Calculated properties

formula & symmetry & system & method & result \\
\hline
AuBr & Cmme & - & vdW-DF-cx & magnetization M 0.00 μB/atom \\
CaTiO3 & R-3 & temperature: 600 & Boltzmann equation in r2SCAN & average κ_L (r2SCAN, 600 K) 4.2 W/m-K \\
WTeO₅ & Pmm2 & - & r2SCAN & magnetization M 0.00 μB/atom \\
K₄HCl₂ & R-3m & - & r2SCAN+rVV10 & energy width ΔE of the transparent range above the lowest plasmon resonance 3.28 eV; hyperbolic bandwidth 1.16 eV; chroma 30; CIELAB L* 47; colour coordinate a* -30; b* 6 \\
MoMnB2 & Amm2 & - & r2SCAN & incompressibility 256 GPa \\
Rb₂BrCl₅ & R-3m & - & DD-r2SCANH with spin-orbit coupling & bandgap difference (lowest direct − fundamental, DD-r2SCANH) 0.21 eV \\
ScZrRh₅P₂ & P4/mmm & - & PBEsol & magnetization M 0.00 μB/atom \\
1T-zirconium disulphide & P-3m1 & - & r2SCAN & volume 24.0 Å^3/atom \\
CaNd₃ON₃ & P4/mmm & temperature: 600, doping: 20 & a relaxation time of 10 fs in PBE with spin-orbit coupling & peak thermoelectric power factor (PF) for holes at 600 K with a constant relaxation time of 10 fs 63.1 μW/(cm K²) \\
LiHf₃N₄ & R-3m & - & r2SCAN & magnetization M 0.00 μB/atom \\
LaYb & Pm-3m & - & r2SCAN & ΔE_f -0.01 eV atom⁻¹ \\
Pt₂Cu₂Ga & I4/mmm & - & r2SCAN & mass per unit volume 14.47 g/cm^3; energy relative to competing phases 69 meV per atom; cohesive energy E_c 4.76 eV atom⁻¹; DOS(E_F) 0.209 per eV per atom \\